Simulation summary

## orthorhombic AlIn₃AsSb₃ (space group Amm2)
HSE results
remark: without LO-TO splitting
top optical phonon: 318 cm⁻¹

## Mg2Be4SeS5 (space group P1)
GGA-PBEsol results
mean electronic relative permittivity: 5.139
long-wavelength refractive index (mean over directions): 2.267

## TaNb4W (space group C2/m)
r²SCAN results
mean distance from Ta to its 8 nearest neighbours: 2.844 Å
mean distance from Nb to its 8 nearest neighbours: 2.845 Å

## Li4Zn4AsP3 (space group Cm)
GGA-PBEsol results
bulk modulus: 69 GPa

## Ag2CdGeS2Te2 (space group Fmm2)
SCAN+rVV10 results
energy of formation: -0.25 eV per atom

## tetragonal Ga₂SbSe (space group P4/mmm)
LDA results
remark: doubtful
mean Fermi velocity: 9.370 10⁵ m/s

## triclinic InMnAgS₃ (space group P1)
N12 results
net moment: 0.00 μB per atom

## trigonal In₄P₃As (space group P3m1)
HSE results
remark: without LO-TO splitting
top optical phonon: 337 cm⁻¹